First-principles data

- Ni2AuAl [P4/mmm]: r2SCAN (remark: doubtful: the average over energy may be far from the value at the Fermi level itself, and can even change the other way) density of states within about 0.2 eV of the Fermi energy 0.400 states/eV per atom, mean magnitude of the group velocity on the Fermi surface 2.487 10⁵ m/s
- orthorhombic Sn₃PbSi₂ [Imm2], +3.6% biaxial strain in (100), no Poisson relaxation: BEEF-vdW density of states within about 0.2 eV of the Fermi energy 0.199 states/eV per atom, energy difference ΔE with respect to the unstrained lattice 20.50 meV atom⁻¹, average in-plane stress (tensile positive) 2.538 GPa
- orthorhombic Sc₂AgCu [Cmcm]: PBEsol density of states within about 0.2 eV of the Fermi energy 0.746 states/eV per atom, VRH shear modulus G 31.94 GPa, Hill-averaged Young's modulus 86.05 GPa, Voigt-Reuss-Hill Poisson ratio ν_VRH 0.347, speed of sound (longitudinal, polycrystalline) 4.757 km/s, transverse sound velocity vt of the polycrystalline aggregate 2.302 km/s
- rocksalt GaTe [Fm3̄m], -2% uniaxial strain parallel to [111]: HISS+SOC density of states within about 0.2 eV of the Fermi energy 0.378 states/eV per atom, mean magnitude of the group velocity on the Fermi surface 11.70 10⁵ m/s, energy difference ΔE with respect to the unstrained lattice -0.742 meV atom⁻¹, uniaxial normal stress (compression negative) 0.094 GPa
- trigonal In₃As₂ [P3̄m1]: r2SCAN+SOC density of states within about 0.2 eV of the Fermi energy 0.333 states/eV per atom
- B2 CoAl [Pm3̄m], under biaxial strain of +1% in the (111) plane: LDA density of states within about 0.2 eV of the Fermi energy 0.484 states/eV per atom, mean magnitude of the group velocity on the Fermi surface 3.139 10⁵ m/s, energy difference ΔE with respect to the unstrained lattice 3.326 meV atom⁻¹, average in-plane stress (tensile positive) 4.568 GPa
- tetragonal YZrGe [P4/nmm]: HISS+SOC density of states within about 0.2 eV of the Fermi energy 0.452 states/eV per atom
- tetragonal Ni₃Sn [I4/mmm]: r2SCAN density of states within about 0.2 eV of the Fermi energy 0.613 states/eV per atom, mean magnitude of the group velocity on the Fermi surface 4.133 10⁵ m/s, Drude ħω_p (rms average over x, y and z) 5.161 eV, in-plane Drude plasma frequency 4.391 eV, Drude plasma energy ħω_p along the c axis 6.429 eV, direction-averaged resistivity scaling figure of merit (ρ0λ) 9.347 10⁻¹⁶ Ω m²
- rhombohedral LaYBi₂ [R3̄m], under biaxial strain of +1% in the (101̄0) plane: HSE06 density of states within about 0.2 eV of the Fermi energy 0.097 states/eV per atom, energy difference ΔE with respect to the unstrained lattice 2.037 meV atom⁻¹, average in-plane stress (tensile positive) 0.946 GPa
- tetragonal BaAu₂Ga₂ [I4/mmm], +0.75% uniaxial strain parallel to [001]: HSE12 density of states within about 0.2 eV of the Fermi energy 0.428 states/eV per atom, energy difference ΔE with respect to the unstrained lattice 0.160 meV atom⁻¹, uniaxial normal stress (compression negative) 0.289 GPa
- tetragonal YLuAgO₂ [I4mm]: HSE06 density of states within about 0.2 eV of the Fermi energy 0.143 states/eV per atom
- tetragonal V₃Mo₅ [P4/mmm]: LDA (remark: doubtful: the average over energy may be far from the value at the Fermi level itself, and can even change the other way) density of states within about 0.2 eV of the Fermi energy 0.569 states/eV per atom